Calculated properties

With r2SCAN, we obtain for LaNi3Cu9 (C2/m) an unscreened Drude plasma frequency ħω_p of 3.77 eV, a minimum Drude plasma frequency over polarization directions of 3.62 eV, a lowest plasmon excitation energy of 8.91 eV, a plasmonic FOM (−Re ε/Im ε) at 633 nm of 0.30, a solar absorptance αs (opaque) of 36 % and a visible light transmission (VLT) through a 10 nm film of 23 %.